Calculated properties

CaSn2Te3 [Immm] | PET-OMAD-S (machine-learned potential) | V/N: 31 Å^3/atom
Ba2CoAuN [P4/mmm] | DFT-PBEsol | V/N: 22 Å^3/atom
Ta2Li [P21/m], at a pressure of 10 GPa | DFT (LDA) | V/N: 15 Å^3/atom
Cu2AlGaTe4 [I-4] | DFT-PBEsol | V/N: 27 Å^3/atom